Computed values

amorphous In-Ga oxide (In:Ga = 1:5), Ga atom (bonded to 5 O at 1.85 to 2.32 Å), defect-free, quenched sample 5
functional: HSE06 on r²SCAN geometries
remark: such values missed their lab check; a learned potential made the glass
⁷¹Ga quadrupolar coupling constant C_Q: -30.6 MHz

the product complex of the gas-phase ligand exchange InHF2 + SiH4 → InH2F + SiH3F, singlet
functional: PBE0-D3(BJ)//ωB97X-D3(BJ)
remark: not checked against measurements
enthalpy relative to the separated reactants at 298 K: -105.5 kJ mol⁻¹

pristine (1-102) face of the α polymorph of Al2O3, ordered monolayer of C6H6O (R-OH → RO* + H*, R = phenyl, H* on a surface anion)
functional: rev-vdW-DF2
remark: not checked against measurements; a small difference, which magnifies errors
differential reaction energy per molecule from 2.74 to 4.11 molecules/nm² (negative = favorable): -2.0 eV

hydroxylated hexagonal La2O3(0001) with a surface OH concentration of 10.0 × 10¹⁴ cm⁻², C atom (in C2H5Zn; bonded to 2 H, C and Zn) of the adsorbed product of the step O-H* + ZnEt2 → O-ZnEt* + C2H6, adsorbate coverage of 0.83 per nm²
functional: r²SCAN on r²SCAN+rVV10 geometries
remark: one of several forms of this termination; the surface is metastable, as it has a lower form; the product may have lower forms; a little less sure, as it converged slowly
Bader charge on C in the core-hole state, including the charge of the hole: -1.10 e
gain in QTAIM electron population of the adsorbate due to the core hole (exaggerates the charge transfer): 0.17

wurtzite ZnO (10-10) slab model (space group P63mc, 6 cation layers, no substrate), (2×1) slab cell, clean, 1 Ga-for-Zn and 1 N-for-O substitutions per 34 Å² surface unit cell, dopants in the surface cation plane
functional: r²SCAN on r²SCAN+rVV10 geometries
remark: not checked against measurements
solution energy (taking up β-Ga2O3 and NH3 and giving off wurtzite ZnO and H2O): 0.773 eV per Ga
vacuum-level offset of the doped film minus that of the undoped film (dopant-side face relative to the opposite face): -0.34 eV

bare monoclinic HfO2(-111), Cl atom (bonded to Si, and to Hf of the surface; Cl-Si 2.15 Å, Cl-surface Hf 2.83 Å) of intact adsorbed Si2Cl6, coverage 0.76 per nm²
functional: r²SCAN ΔSCF on r²SCAN+rVV10 geometries
remark: not checked against measurements; at best metastable, as a reacted form is lower
Cl 2p3/2 binding energy shift relative to Cl bonded to Si in gas-phase Si2Cl6: -1.35 eV
Cl 2p3/2 BE shift, initial-state part (reference: Cl bonded to Si in gas-phase Si2Cl6): 0.05 eV
electronic relaxation part of the chlorine 2p3/2 XPS shift, referenced to Cl attached to Si in Si2Cl6 vapour: -1.40 eV

SiO2(101) (α-cristobalite, 4.9 single silanols/nm²), reaction O-GaEt2* + H2O2 → O-GaEt(OEt)* + H2O (oxidant's insertion; following O-H* + GaEt3 → O-GaEt2* + C2H6; the grafted Ga is bonded to one O and one OH of the surface), simulation cell of area 1.63 nm²
functional: r²SCAN+rVV10
newly formed Ga–O bond distance in the final state: 1.86 Å
newly formed C–O bond distance in the final state: 1.43 Å

bare (110)-oriented Mo, band of the symmetric Mo-O stretch of O bonded to three Mo (one mode per cell) at the reacting site after the step OH* → O* + H* (earlier: OH is adsorbed alone), simulation cell of 1.1 nm²
functional: rev-vdW-DF2
remark: the product may have lower forms
avg. bond length (stretching bonds): 2.057 Å

zinc-blende GaAs (space group F-43m), Ga on As's site next to Si on As's site, in its lowest form at each charge
functional: HSE
remark: the spin is unsure
lowest eigenvalue of the elastic dipole tensor in charge state +1, with the Fermi level at the VBM (positive for lattice expansion): 0.8 eV
second-largest principal value of the elastic dipole tensor Pij at q = +1 with the Fermi level at the valence band edge (positive sign for expansion): 6.0 eV
highest elastic dipole principal value for the defect with charge +1, Fermi level at the top of the valence band (expansion positive): 6.1 eV

indium gallium oxide (amorphous, 1 In per 1 Ga), O atom (bonded to 4 In; 2.52 Å from the defect) at an O vacancy holding one H (charge -1; as H on metal; the missing O was bonded to 4 In; nearest metals In at 2.0 Å, In at 2.1 Å, In at 2.3 Å, In at 2.4 Å and In at 3.8 Å)
functional: r²SCAN
remark: not checked against measurements; a learned potential made the glass; it may ionize in a larger cell; metals trap two of the electrons, and in HSE06 such forms are almost never as stable as charge +1; without the cell's charged background, about 0.2 eV higher per unit of positive charge; with the core hole its sign may differ
O 1s XPS binding energy shift (initial-state approximation) referenced to the mean of all O sites in the defect-free film: 0.25 eV
ΔEB(O 1s, initial state) with respect to the same site in the defect-free cell: 0.23 eV

amorphous Ga2O3, O atom (bonded to 3 Ga; 3.46 Å from the defect) at interstitial H (charge +1; as a hydroxyl; nearest metals Ga at 2.3 Å, Ga at 2.4 Å, Ga at 2.4 Å, Ga at 2.5 Å and Ga at 2.9 Å)
functional: r²SCAN
remark: such values missed their lab check; a learned potential made the glass
nuclear quadrupole coupling constant C_Q of ¹⁷O: 6.92 MHz
quadrupole asymmetry parameter η: 0.15

gallium zinc oxide (amorphous, 5 Ga per 1 Zn), O atom (neighbours Ga at 1.84 Å (which has 4 O), Ga at 1.87 Å (4 O), Ga at 1.88 Å (5 O); 1.93 Å from the defect) at an O vacancy (charge +2; the missing O was bonded to 3 Ga; nearest metals Ga at 2.0 Å, Ga at 2.1 Å, Ga at 2.7 Å, Ga at 2.9 Å and Ga at 3.3 Å)
functional: HSE06 on r²SCAN geometries
remark: such values missed their lab check; a learned potential made the glass; includes a lasting rearrangement of the glass
nuclear quadrupole coupling constant C_Q of ¹⁷O: 5.52 MHz
quadrupole asymmetry parameter η: 0.52

Si_Ru substitutional defect at the coincidence-site interface of RuAl(110) and TiN(111) with Ti termination of TiN, on the most open Ru position, 1 solute per 1.64 nm², 13:21 surface-cell ratio, 11.3° in-plane rotation, TiN under 1.7% and -1.2% strain
functional: r²SCAN
remark: not checked against measurements; an idealized interface, with no sites tried inside the TiN
E_seg vs. substitutional solute in bulk RuAl (E_seg < 0: segregation favored): 0.20 eV

MoF6 + bare TiN(111) (Ti-terminated) system, molecular adsorption, coverage 1.08 nm⁻²
functional: r²SCAN+rVV10
remark: the slab's magnetism is unchecked; the slab's magnetism is probably much exaggerated; at best metastable, as a reacted form is lower in r2SCAN+rVV10
closest bonding distance of adsorbate F to surface Ti: 1.94 Å
largest change in d(Mo–F) from the free to the adsorbed molecule: 0.283 Å

GaP (space group F-43m) doped with Ge to 1.5×10²¹ cm⁻³ (6.25% substitution of Ga), neutral dopants in a periodic supercell, undoped r2SCAN lattice parameters, without SOC
functional: HSE06 on r²SCAN geometries
remark: not checked against measurements; its carriers are neither clearly free nor bound; the conduction band edge is ill-defined
energy change from undoped to doped crystal for the lowest majority-spin sublevel of the conduction band minimum: -0.313 eV
spectral weight of the lowest majority-spin level of the split conduction band minimum: 65 %
doping-induced shift of the second-lowest sublevel of the split conduction band edge (majority spin): 0.038 eV
w2 of the split conduction band minimum (majority spin): 30 %

zincblende InP (space group F-43m), Mg–Be defect pair (MgIn–BeIn), net charge 0 e
functional: r²SCAN
atoms-in-molecules (AIM) charge of one phosphorus atom 2.1 Å from the defect's center: -0.83 e
q_Bader(P) averaged over 4 atoms 3.1 Å from the defect center: -1.10 e
q_Bader(In) averaged over 2 atoms 3.4 Å from the defect center: 0.82 e
atoms-in-molecules (AIM) charge of one phosphorus atom 3.7 Å from the defect's center: -0.80 e
atoms-in-molecules (AIM) charge of one phosphorus atom 4.4 Å from the defect's center: -1.10 e
q_Bader(In) averaged over 2 atoms 5.3 Å from the defect center: 0.82 e

the reaction HfF4(g) → HfF4(s)
functional: optB88-vdW//rev-vdW-DF2
remark: this method missed its lab check, putting depositions too far uphill
electronic contribution to the reaction energy: -2.29 eV
free energy change of the reaction at 200 °C, 1 bar of each gas: -1.21 eV
free energy change of the reaction at 300 °C, 1 bar of each gas: -1.00 eV
free energy change of the reaction at 400 °C, 1 bar of each gas: -0.80 eV

the reaction Cu(dmap)2* → Cu(dmap)* + dmap* on Al-terminated θ-CuAl2(001), dmap: 1-dimethylamino-2-propoxide
functional: harmonic transition-state theory on RPBE//rev-vdW-DF2
remark: a bond is so stretched that an adsorbate may be little more than its pieces
log10 of the forward rate coefficient in s⁻¹ at 200 °C: 12.0
log10 of the forward rate coefficient in s⁻¹ at 300 °C: 12.1
log10 of the forward rate coefficient in s⁻¹ at 400 °C: 12.2

clean Si(001)-(2×1) surface, reaction GeH3C4H9(g) → GeH2C4H9* + H* (dissociative adsorption) at neighbouring atoms of two dimers in one row (bare Si and bare Si), simulation cell of area 2.36 nm²
functional: RPBE//r²SCAN+rVV10
remark: r2SCAN+rVV10 missed its lab check on barriers; a state with two lone dangling bonds may have a lower, spin-polarized form
activation energy Ea measured from the adsorbed state: 0.27 eV
relative energy of the TS (separated reactants = 0): 0.39 eV
reverse activation barrier Ea,r: 1.70 eV
overall Ea (max. rise from any state to a later state): 0.39 eV

oxygen vacancy with incorporated sulfur near the interface between amorphous SiO2 and the amorphous InGaZnO4 beneath it, 6.4 Å from interface 1 on the amorphous InGaZnO4 side
functional: HISS
remark: one site in one model; shallow levels aren't counted; the passivant doesn't stay bonded at the defect; includes a wider rearrangement of the stack; a more oxidized form may be more stable
stable charge state at the a-InGaZnO4 VBM: 6 e
equilibrium defect charge in the n-type limit, EF = EC of amorphous InGaZnO4: 0.00 e

GeS2 in non-crystalline form, one H2O molecule, solute at rest in its lowest-energy site in one amorphous cell, centred 2.41 Å from the nearest atom of the solute-free host, minimum solute–host separation r(H–S) = 2.14 Å
functional: r²SCAN+rVV10
remark: a learned potential made the glass; bonds of the glass change
rigid-host harmonic frequency ω of guest mode 7 (in descending order of frequency): 300 cm-1
rigid-host harmonic frequency ω of guest mode 8 (in descending order of frequency): 250 cm-1
rigid-host harmonic frequency ω of guest mode 9 (in descending order of frequency): 200 cm-1

CH3CH2CCH(ads) on CoSi2(110) with Co/Si termination
functional: r²SCAN+rVV10//rev-vdW-DF2
remark: the same calculation in rev-vdW-DF2 missed its lab check
ΔE_ads (negative for stable adsorption): -2.98 eV
E_f (vs. CH4(g), H2(g)): 3.06 eV

a-ZrO2 on a-SiO2, O atom (bonded to 2 Zr at 1.90 to 2.00 Å with an angle of 120°; 2.4 Å from the defect's centre; 0.2 Å into the amorphous SiO2 from the interface) at interstitial H (charge -1; 2.5 Å into the amorphous SiO2 from the interface) in a stack
functional: HSE
remark: one small model of the interface
IAO partial charge on O in the ground state: -0.74 e

the gas-phase oxidative addition Pt(CH2CHCH2)2 + CH3OH → PtH(CH2CHCH2)2(CH3O)
functional: transition-state theory with Eckart tunneling on r²SCAN-D4//ωB97X-D3(BJ)
remark: the same calculation in ωB97M-V missed its lab check on rates; may be far slower at low pressure
common logarithm of the high-pressure limiting rate coefficient in cm³ molecule⁻¹ s⁻¹ at 100 °C: -35.7
common logarithm of the high-pressure limiting rate coefficient in cm³ molecule⁻¹ s⁻¹ at 200 °C: -31.1
common logarithm of the high-pressure limiting rate coefficient in cm³ molecule⁻¹ s⁻¹ at 300 °C: -28.0
common logarithm of the high-pressure limiting rate coefficient in cm³ molecule⁻¹ s⁻¹ at 400 °C: -25.8

Ti on Ru's site in amorphous Ru50Zr50, mean over sites
functional: r²SCAN
remark: not checked against measurements; a learned potential made the glass; sites were chosen for an easy hop of the host's atom
energy barrier for hopping into an adjacent Ru vacancy: 1.43 eV

amorphous In-Ga-Zn oxide (In:Ga:Zn = 10:1:1), Zn atom (bonded to 4 O; 3.94 Å from the defect) at interstitial H (charge -1; as a hydroxyl; nearest metals In at 2.4 Å, In at 2.7 Å, In at 2.8 Å, Ga at 2.9 Å and In at 3.4 Å)
functional: LAK on r²SCAN geometries
remark: such values missed their lab check; a learned potential made the glass; the structure isn't a minimum in HSE06; it may ionize in a larger cell; metals trap two of the electrons, and in HSE06 such forms are almost never as stable as charge +1; includes a lasting rearrangement of the glass
zinc-67 quadrupolar coupling C_Q: 29.0 MHz

the aqueous cleavage of the Si-O bond of Si(OH)3-OSi(OSiH3)3 (a cluster model of SiO2) by water, 3 further explicit waters, in pure water, associative path
functional: LC-ωPBE-D3(BJ)/SMD//B3LYP-D4
remark: this method missed its lab check
Gibbs energy of activation at 25 °C taken as the largest increase from the reactants or any preceding minimum: 77.0 kJ mol⁻¹
common logarithm of the transition-state theory (TST) rate per bond per second in pure water at 25 °C: -0.7

dissociation of adsorbed SiH2I2 into adsorbed SiHI2 and adsorbed H on the Si-terminated (011) surface of IrSi (b < a < c setting) precovered with 7.6 Si per nm², A = 1.57 nm²
functional: harmonic transition-state theory on r²SCAN+rVV10//rev-vdW-DF2
remark: the same calculation in rev-vdW-DF2 missed its lab check on clean surfaces' barriers
log10 of the forward rate coefficient in s⁻¹ at 200 °C: 11.1
log10 of the forward rate coefficient in s⁻¹ at 300 °C: 11.3
log10 of the forward rate coefficient in s⁻¹ at 400 °C: 11.5
log10 of the reverse rate coefficient in s⁻¹ per surface site at 300 °C, for unit coverages of the reacting species: -11.2
log10 of the reactive sticking coefficient at 300 °C: -0.5

amorphous multicomponent oxide with In, Ga and Zn cations in a mole ratio of 3:1:1, O atom (bonded to 2 In and 1 Ga; 2.53 Å from the defect) at an O vacancy holding one H (charge +1; as H on metal; the missing O was bonded to 2 In and 1 Ga; nearest metals Ga at 1.8 Å, In at 2.1 Å, In at 2.6 Å, In at 3.2 Å and In at 3.7 Å)
functional: HSE06 on r²SCAN geometries
remark: such values missed their lab check; a learned potential made the glass
nuclear quadrupole coupling constant C_Q of ¹⁷O: 4.57 MHz

H2O2 adsorbed on OH/H2O-terminated GaN(0001), 3 OH and 1 H2O per 4 top Ga atoms, molecular adsorption, coverage 0.95 nm⁻²
functional: HSE06-D3//r²SCAN+rVV10
remark: not checked against measurements; the slab has an unscreened polarization field; the surface is metastable, as it has a lower form; at best metastable, as a reacted form is lower in r2SCAN+rVV10
binding energy to the surface (negative if bound): -0.81 eV

B–O bond cleavage in B(OH)2-OSi(OH)3 (a borosilicate glass cluster model) by HF2⁻ in aqueous solution, 1 M etchant, no further explicit water, associative path
functional: ωB97M-V/SMD//B3LYP-D4
remark: this method missed its lab check; with so few waters the separated reactants lie too high, so the etchant seems too reactive
free energy of the pre-reaction complex with respect to the isolated reactants at 25 °C: -11.1 kJ mol⁻¹
Gibbs free energy of the first transition state (B-F bond formation and H transfer) relative to the separated reactants at 25 °C: 18.6 kJ mol⁻¹
Gibbs free energy of the intermediate (adduct) relative to the separated reactants at 25 °C: -12.8 kJ mol⁻¹
Gibbs energy of the B–O cleavage/H-transfer transition state TS2 at 25 °C relative to the reactants at infinite separation: 42.8 kJ mol⁻¹
G_rel of the product complex (25 °C, reference: infinitely separated reactants): -31.1 kJ mol⁻¹

orthorhombic Ni2Si (space group Pnma), freestanding 0.64-nm-diameter nanowire oriented along the [100] direction, 15 atoms per unit cell, composition Ni10Si5
functional: PBEsol on rescaled r²SCAN geometries
remark: not checked against measurements; partly reconstructed from the ideal cut
excess energy with respect to bulk at 0 K: 1.091 eV/atom
excess energy per unit nominal surface area at 0 K: 2.64 J/m2